DFT results

VAu4 (I4/m) | r2SCAN | magnetic moment 0.00 μB per atom; vs experiment: saturation moment per atom 0.2 μB (0 K, approximate value, ordered alloy)
hexagonal Mo₆CrRe₂C₉ (P6̄2m, hexagonal) | r2SCAN | magnetic moment 0.00 μB per atom
tetragonal ordered PdSe₀.₅S₀.₅ (P4₂/m, tetragonal) | r2SCAN+rVV10 | magnetic moment 0.00 μB per atom
tetragonal ScCo₄Be₈ (I4/mmm, tetragonal) | r2SCAN | magnetic moment 0.00 μB per atom
orthorhombic Sc₂SnO₅ (Pbcn, orthorhombic) | r2SCAN+rVV10 | magnetic moment 0.00 μB per atom
WMo2O7 (P63) | r2SCAN+rVV10 | magnetic moment 0.00 μB per atom
tetragonal Be₄P₂Te (I4̄m2, tetragonal) | r2SCAN+rVV10 | magnetic moment 0.00 μB per atom
rhombohedral Nb₅Tc₃O₂₃ (R3, rhombohedral) | r2SCAN | magnetic moment 0.00 μB per atom